Calculated properties

When a surface Zr atom (bonded to 6 O, and to N of the adsorbate; 1.6 Å below the adsorbate-free surface's top heavy atom) beside intact adsorbed NH3 on OH-terminated m-ZrO<sub>2</sub>(-111) (4.5 bridging OH nm⁻²) (surface coverage 0.75 nm⁻²) is calculated with HSE06 ΔSCF on r2SCAN+rVV10 geometries (remark: its lab check passed, but had no case like this; its calibration, in a metal, may not carry over; a bond of the surface opens; less sure for a transition metal in a compound), the E<sub>B</sub>(Zr 3d5/2) (adsorbate-free surface E<sub>vac</sub> = 0, calibrated to one experimental line) is 185.77 eV.